According to DFT (r2SCAN), an O atom (bonded to 1 In, 2 Ga and 1 Zn; 2.85 Å from the defect) at interstitial H (charge +1; as a hydroxyl; nearest metals Zn at 2.3 Å, In at 2.5 Å, Zn at 2.6 Å, Ga at 2.6 Å and Zn at 2.8 Å) in amorphous form of InGaZnO₄ (remark: such values missed their lab check; a learned potential made the glass) has a C_Q (e²qQ/h) of ¹⁷O of -2.08 MHz and a quadrupole asymmetry parameter η of 0.72.